Computed values

Within B3LYP-D4/C-PCM with 12 explicit outer waters, [Zr(C5H8NO2)(OH)3(H2O)]⁰(aq) (octahedral, singlet, ligand bound by 1 amine N and 1 carboxyl O; ligand, in any protonation state: L-prolinate) is found to have an average Zr–O(carboxyl) bond length of 2.213 Å, an average Zr–N(amine) bond length of 2.409 Å, an average Zr–OH bond length of 2.005 Å, an average Zr–O_w bond distance of 2.285 Å, a H-bond count with outer waters (solute as donor) of 5 and a number of H-bonds accepted from outer-shell waters of 5.